HSE predicts that Cs₂Li₂O₄H₂ (Immm) has a calculated E_gap of 3.96 eV.